DFT results

When RbCl (Fm-3m) is measured, the zone-centre LO phonon is 173 cm⁻¹ (NaCl structure, 80 K, inelastic neutron scattering). At the r²SCAN0 level, rock-salt RbCl (Fm3̄m, cubic) shows an ω_max(Γ) with LO-TO splitting of 174 cm⁻¹ and a LO(Γ) frequency of 174 cm⁻¹.
According to r²SCAN+U, Sc₃CrO₆ (R3̄, rhombohedral) (remark: with HSE06's ε∞) has an ω_max(Γ) with LO-TO splitting of 756 cm⁻¹.
At the r²SCAN+D3 level, tetragonal BiOBr shows an ω_max(Γ) with LO-TO splitting of 527 cm⁻¹.
At the revPBE+D3 level, orthorhombic YFeO3 (Pnma) shows an ω_max(Γ) with LO-TO splitting of 563 cm⁻¹.
At the B3LYP level, Ta3N5 (Cmcm) shows an ω_max(Γ) with LO-TO splitting of 957 cm⁻¹.
When CuBr (F-43m) is measured, the zone-centre LO phonon is 169 cm⁻¹. According to BLYP, zinc-blende CuBr has an ω_max(Γ) with LO-TO splitting of 129 cm⁻¹ and a LO(Γ) frequency of 129 cm⁻¹.
Experiment gives CdO (Fm-3m) a zone-centre LO phonon of 65.5 meV. At the rev-vdW-DF2 level, rock-salt CdO (remark: the same as without the splitting, since it is a metal in rev-vdW-DF2) shows an ω_max(Γ) with LO-TO splitting of 250 cm⁻¹.
Experiment gives ZnS (F-43m) a zone-centre LO phonon of 351 cm⁻¹ (zincblende, Raman). According to r²SCAN+rVV10, zinc-blende ZnS has an ω_max(Γ) with LO-TO splitting of 347 cm⁻¹ and a LO(Γ) frequency of 347 cm⁻¹.
According to OFR2, hcp Zn (P6₃/mmc, hexagonal) (remark: the same as without the splitting, since it has no polar mode) has an ω_max(Γ) with LO-TO splitting of 130 cm⁻¹.
At the r²SCAN+rVV10 level, β-Ag₂MoO₄ shows an ω_max(Γ) with LO-TO splitting of 867 cm⁻¹.
According to revPBE+D3, zircon-type YbPO₄ (remark: the same as without the splitting, since it is a metal in revPBE+D3) has an ω_max(Γ) with LO-TO splitting of 1019 cm⁻¹.
According to r²SCAN+D4, stannite-type Cu₂CoSnS₄ (remark: with PBEsol+U's ε∞) has an ω_max(Γ) with LO-TO splitting of 351 cm⁻¹.